crystal	space group	system	functional	remark	result
SnGe	R-3m	-	r2SCAN	doubtful: it includes the strain energy of another functional's geometry	enthalpy of formation 0.03 eV per atom
Mo1 N2 Ti1(11-20) slab	P-6m2, hexagonal	8.5 Å slab	LDA	-	DOS near E_F (about ±0.2 eV) 0.516 states/eV per atom